Computed values

We ran DFT-PBEsol on IrCu (space group P4/nmm, #129) and found that its lowest optical phonon at the zone centre (negative if imaginary) is 120.5 cm⁻¹, its resistivity from phonons at 300 K (in the basal plane) is 14.73 μΩ cm, its resistivity from phonons at 300 K (along c) is 13.22 μΩ cm, its electron-phonon coupling constant λ is 0.292 and its electrons' mean free path at 300 K is 8.401 nm.

When Ru2CuAl (space group P4mm) (on the lattice of Ag2CuAl) is calculated with DFT-r2SCAN, the density of states within about 0.2 eV of the Fermi level is 0.588 states/eV per atom, the mean Fermi velocity is 1.954 10⁵ m/s, the Drude plasma energy (mean over directions) is 2.441 eV, the Drude plasma energy (in the basal plane) is 2.665 eV, the Drude plasma energy (along c) is 1.916 eV and the resistivity times mean free path, ρλ (mean over directions) is 37.05 10⁻¹⁶ Ω m².